First-principles data

At the PBEsol on HSE06 geometries level, N_i in α-Al2O3 (space group R-3c) (charge 0, spin 1/2, about C1 symmetry, nucleus: Al with 5 O at 1.83 to 2.08 Å and 1 N at 1.92 Å, 1.92 Å from the atom with the most spin) shows a quadrupole coupling constant CQ(²⁷Al) of -9.21 MHz and a Voronoi spin population of the atom of -0.001 electrons.
According to HSE06, interstitial N in wurtzite AlN (space group P63mc) (charge +2, spin 1/2, about C1 symmetry, nucleus: Al with 4 N at 1.82 to 1.99 Å, 2.54 Å from the atom with the most spin) has a quadrupole coupling constant CQ(²⁷Al) of 21.1 MHz, an asymmetry of the EFG tensor of 0.22, a Voronoi spin population of the atom of 0.021 electrons, an atomic s spin population ρs (PAW sphere) of 0.004 electrons, a p contribution to the site's PAW-sphere spin magnetisation of 0.010 electrons and a Nd↑ − Nd↓ in the atom's PAW sphere of 0.006 electrons.